DFT results

| Compound | Space group | System | Functional | E<sub>surf</sub> [J m⁻²] |
|---|---|---|---|---|
| 1T-Li<sub>2</sub>NiO<sub>2</sub>(0001) surface | - | 4.9 Å film | MACE-MPA-0 (machine-learned potential) | 0.53 |
| strontium trisulfide(100) surface | P-42<sub>1</sub>m | 16.6 Å film | hybrid DFT (HSE06) | 0.35 |